formula  case  functional  remark  ⁶⁹Ga isotropic hyperfine coupling [MHz]  b(⁶⁹Ga) (axial hf term, A∥ = a + 2b) [MHz]
GaN (gallium nitride)  S substituting for N next to Ca substituting for Ga (S_N–Ca_Ga), charge +1, spin 1/2, about Cs symmetry, nucleus: Ga with 4 N at 1.93 to 1.95 Å, 4.64 Å from the atom with the most spin, mean of 2 alike  PBEsol on HSE06 geometries  the isotropic part lacks core polarization  -8.26  2.86
beta-gallium oxide  oxygen divacancy (V_O–V_O), charge +1, spin 1/2, on the O site with 3 Ga at a mean 1.91 Å and the O site with 3 Ga at a mean 1.87 Å, about C1 symmetry, nucleus: Ga with 3 O at 1.87 to 1.91 Å and 1 Ga at 2.56 Å, 2.56 Å from the atom with the most spin  r2SCAN on HSE06 geometries  this charge is never the stable one; the isotropic part lacks core polarization; in a test radical the isotropic part was over 25% off the all-electron value  937  29.0